Computed values

Formula	Symmetry	Functional	Remark	Result
Sr-Y-Mg-Co compound SrYMg4Co2	Amm2	mBEEF	doubtful: a missing or small moment may come from starting with too little spin, or none	density of states within about 0.2 eV of the Fermi level 0.776 states/eV per atom
ScBi3Ti2O9 (scandium bismuth titanium oxide)	C2/m	PBEsol	-	formation energy -2.2 eV per atom
Pd2Te3 (palladium telluride)	R-3m	optB88-vdW	-	volume 25 Å³ per atom
In4AlN4As	I-4m2	PBEsol	-	volume 16 Å³ per atom